Computed values

the gas-phase dissociative ionization e⁻ + PtCl3 → PtCl2 + Cl⁺ + 2 e⁻
functional: PBE0-D3(BJ)//ωB97X-D3(BJ)
remark: not checked against measurements
thermochemical threshold energy at 0 K: 14.89 eV

AlI3 in P21/c, no. 14
functional: RPBE//rev-vdW-DF2
remark: not checked against measurements
harmonic enthalpy of formation at 298 K (from solid Al and I2 gas at 1 bar): -0.672 eV/atom

the aqueous cleavage of the Si-O bond of SiF3-OB(OH)3⁻ (a cluster model of borosilicate glass) by OH⁻, 3 further explicit waters, etchant at 1 mol/L, an alternative to the lowest path found, associative path
functional: LC-ωPBE-D3(BJ)/SMD//B3LYP-D4
remark: this method missed its lab check; continuum solvation is poor at so high a charge
Gibbs energy barrier at 25 °C (largest rise from the reactants or any minimum reached first): 63.4 kJ/mol

gaseous IrCl(PF3)2⁻, doublet, anion of: chlorobis(trifluorophosphine)iridium
functional: ωB97X-D3(BJ)
Ir-Cl distance: 2.334 Å
Ir-P distance (center to ligand): 2.103 Å
smallest Cl-Ir-P angle: 132 degrees
largest Cl-Ir-P angle: 135 degrees
P-Ir-P angle: 93 degrees